Calculated properties

Ru(0001) with 6.0 Cl/nm² on the terrace, etch step *RuCl2 + *Cl → RuCl3(g) (the Ru is an adatom, and takes Cl from the terrace), simulation cell with a 1.01 nm² cross-section parallel to the surface; rev-vdW-DF2//r2SCAN+rVV10 (remark: not checked against measurements; the product is barely a minimum); reaction energy excluding product desorption 0.08 eV
amorphous SiO2 with 4.1 Si-CH3 per nm², etch step (*O)2Si(CH3)2 + HCl(g) → (*O)2SiCl(CH3) + CH4(g) (HCl replacing CH3), at the Si that starts bonded to O at 1.64, O at 1.65, C at 1.84 and C at 1.85 Å, whose 1.84 Å bond breaks, 1.45 nm² cell; RPBE//r2SCAN+rVV10 (remark: not checked against measurements; may include the release of crowding strain; one patch of a glass that a learned potential made; one site of one small amorphous model); E(separated products) − E(separated reactants) -1.33 eV; ΔE (separated reactants → adsorbed products) -1.26 eV; E$_{des}$ of the gaseous product -0.07 eV
NH$_{2}$* → NH* + H* over Ir(111) with a NH precoverage of 5.8 per nm², 1.03 nm² of surface per periodic cell; RPBE//rev-vdW-DF2 (remark: not checked against measurements); energy change of the surface reaction, each species adsorbed on its own 0.13 eV
hydroxylated monoclinic-phase HfO$_{2}$ (-111), OH site density 2.3 per nm² terminal plus 2.3 per nm² bridging, reaction O-HfCl3* + OH → O-HfCl2(OH)* + Cl (ligand's substitution by a radical; following O-H* + HfCl4 → O-HfCl3* + HCl; the grafted Hf is bonded to two O and one OH of the surface), cell cross-section 1.31 nm² parallel to the surface; HSE06-D3(BJ)//r2SCAN+rVV10 (remark: not checked against measurements); energy of reaction between isolated reactants and isolated products -0.75 eV
SiH$_{3}$F(a) → SiH$_{3}$(a) + F(a) on the W(110) facet; rev-vdW-DF2 (remark: not checked against measurements); energy change of the surface reaction, each species adsorbed on its own 0.31 eV
elementary step Ta(CH$_{3}$O)$_{2}$(ads) + H(ads) → Ta(CH$_{3}$O)(ads) + CH$_{3}$OH(ads) on the Al-terminated (110) surface of Al$_{3}$Ta; rev-vdW-DF2 (remark: this method puts whole depositions too far uphill); energy change of the surface reaction, each species adsorbed on its own 1.08 eV
CH$_{3}$NH$_{2}$(a) → CH$_{3}$NH(a) + H(a) on the Mo(111) facet; RPBE//rev-vdW-DF2 (remark: not checked against measurements); energy change of the surface reaction, each species adsorbed on its own -0.45 eV
decomposition of surface-bound CH$_{3}$C(CH)C(CH$_{2}$)CH$_{3}$ to CH$_{3}$C(C)C(CH$_{2}$)CH$_{3}$* and H* on Ru/Si-terminated CsCl-type RuSi (110); r2SCAN+rVV10//rev-vdW-DF2 (remark: not checked against measurements); energy change of the surface reaction, each species adsorbed on its own 0.21 eV
otherwise bare Si(001)-2×1 with a single-atomic-layer Ge termination, reaction H* + H* → H2(g) (recombinative desorption) at neighbouring atoms of two dimers in one row (Ge-H and Ge-H), cell cross-section 2.36 nm² parallel to the surface; rev-vdW-DF2//r2SCAN+rVV10 (remark: not checked against measurements; a state with two lone dangling bonds may have a lower, spin-polarized form); reaction energy with products at infinite separation 0.49 eV; surface reaction energy excluding product desorption 0.42 eV; energy required to desorb the gaseous product 0.07 eV
Co(cyclo[C(CHCH$_{3}$)CHCHCHCH])* → Co* + cyclo[C(CHCH$_{3}$)CHCHCHCH]* on Si-terminated CoSi$_{2}$(111); RPBE//rev-vdW-DF2 (remark: this method puts whole depositions too far uphill); energy change of the surface reaction, each species adsorbed on its own 0.94 eV
amorphous Si$_{3}$N$_{4}$ with 4.3 NH$_{2}$ and 4.3 NH per 100 Å² of surface, reaction N-H* + MoCl5 → N-MoCl4* + HCl at a full inhibitor layer of trichloro(propyl)silane (bound by Si(nPr)Cl3 + H* → SiC3H7Cl2* + HCl; 2.6 per nm²), cell footprint 1.16 nm²; rev-vdW-DF2//r2SCAN+rVV10 (remark: not checked against measurements; its edge-sharing tetrahedra may be unusually reactive; one patch of a glass that a learned potential made; the slab has a lower form); ΔE, separated reactants → adsorbed products 1.22 eV; ΔE, separated reactants → separated products 0.77 eV
bare TiN(100) surface, reaction [C4H9S]* + MoOF4 → F* + [C4H9S]MoOF3* at a full inhibitor layer of butanethiol (bound by BuSH → C4H9S* + ½ H2; 5.6 per nm²), less one molecule per cell,, cell footprint 1.78 nm²; r2SCAN+rVV10 (remark: not checked against measurements; in the adsorbed product the ligand only bridges to the surface; the reference layer relaxed to a lower form); ΔE, separated reactants → adsorbed products -2.17 eV
CH3CH(CH3)CH3* formation via Ti(CH3CH(CH2)CH3)I3* + H* → TiI3* + CH3CH(CH3)CH3* on the Al3Ti(110) surface terminated by aluminum; r2SCAN+rVV10//rev-vdW-DF2 (remark: this method puts whole depositions too far uphill; may include the slab's own magnetism); energy change of the surface reaction, each species adsorbed on its own -0.59 eV
bare Cu(111), reaction [C5H7O2]* + HfCp(NMe2)3 → NMe2* + [C5H7O2]Hf(C5H5)(NMe2)2* (HfCp(NMe2)3 = (cyclopentadienyl)tris(dimethylamido)hafnium) at a full inhibitor layer of acetylacetone (enol) (bound by Hacac → C5H7O2* + ½ H2; 2.7 per nm²), less one molecule per cell,, 1.48 nm² cell; optB88-vdW//r2SCAN+rVV10 (remark: not checked against measurements; a product has no bond to the surface, and might desorb); ΔE, separated reactants → adsorbed products -1.85 eV
bare (0001) face of cobalt, reaction MoO2Br2 → MoOBr2* + O*, cell footprint 0.84 nm²; rev-vdW-DF2//r2SCAN+rVV10 (remark: not checked against measurements); energy of the adsorbed products relative to the separated reactants, with surface annealing -2.06 eV
the reaction SiF2N(CH3)2* → SiFN(CH3)2* + F* on Si-terminated Mo3Si(110); RPBE//rev-vdW-DF2 (remark: not checked against measurements); energy change of the surface reaction, each species adsorbed on its own 0.41 eV
CH$_{3}$C(CH$_{3}$)NH* → CH$_{3}$C(CH$_{3}$)N* + H* on the Si-terminated (10-11) surface of hexagonal MoSi$_{2}$; r2SCAN+rVV10//rev-vdW-DF2 (remark: not checked against measurements); energy change of the surface reaction, each species adsorbed on its own -0.20 eV
H abstraction from adsorbed AlH$_{2}$(N(CH$_{3}$)$_{3}$), giving AlH(N(CH$_{3}$)$_{3}$)* + H*, on Rh(111); rev-vdW-DF2 (remark: this method puts whole depositions too far uphill); energy change of the surface reaction, each species adsorbed on its own -0.07 eV
amorphous Al$_{2}$O$_{3}$ surface bearing 7.2 OH groups per nm², reaction O-[C4H12NSi]* + MoCp2H2 → O-MoH(C5H5)2* + [C4H12NSi]H (MoCp2H2 = bis(cyclopentadienyl)dihydridomolybdenum) at a full inhibitor layer of bis(dimethylamino)dimethylsilane (bound by SiMe2(NMe2)2 + H* → SiC4H12N* + C2H7N; 1.8 per nm²), less one molecule per cell,, cell footprint 1.11 nm²; optB88-vdW//r2SCAN+rVV10 (remark: not checked against measurements; one patch of a glass that a learned potential made; the slab has a lower form); ΔE, separated reactants → adsorbed products 1.14 eV; ΔE, separated reactants → separated products 1.66 eV
Si(100)-(2×1) passivated with one Cl per dimer atom (two per dimer), etch step Cl2(g) → Cl (near the surface, with no covalent bond to it) + Cl (on a further Si), with none of the surface's bonds parted (the first reaction of Cl2 near the Si-Ge back bond of (*Ge)SiCl3; once the site has reacted with 2 Cl2; Ge in place of three of the site's Si neighbours), simulation cell with a 1.18 nm² cross-section parallel to the surface; HSE06-D3(BJ)//r2SCAN+rVV10 (remark: not checked against measurements; includes the strain of a crowded layer; the product is barely a minimum); E(product) − E(separated reactants) 1.29 eV
the reaction Mo(NH2)(OH)* → MoO(NH2)* + H* on Mo/N-terminated β-Mo2N(001); rev-vdW-DF2 (remark: this method puts whole depositions too far uphill; the program warned about an electronic state); energy change of the surface reaction, each species adsorbed on its own -0.79 eV
otherwise uncovered (11-20) surface of GaN, reaction CH3* → CH2* + H* (decomposition of an adsorbed fragment; the group's H moves to a surface N atom that is three or more bonds from its site, and its C atom bonds to a surface Ga atom that is two bonds from its site) at two bonded surface atoms (Ga-CH3 and N-H), cell cross-section 1.14 nm² parallel to the surface; rev-vdW-DF2//r2SCAN+rVV10 (remark: not checked against measurements); energy of reaction 1.50 eV; ΔE to the best-site product found 0.33 eV
Al(N(CH$_{3}$)$_{2}$)3I* → Al(N(CH$_{3}$)$_{2}$)3* + I* on the Al-terminated γ-TiAl(110) surface; r2SCAN+rVV10//rev-vdW-DF2 (remark: this method puts whole depositions too far uphill; the slab's lower magnetic state isn't used); energy change of the surface reaction, each species adsorbed on its own -0.16 eV
the reaction SiClF* → SiF* + Cl* on Si/Ti-terminated C54-TiSi2(131) (axes a < b < c); RPBE//rev-vdW-DF2 (remark: not checked against measurements); energy change of the surface reaction, each species adsorbed on its own -0.51 eV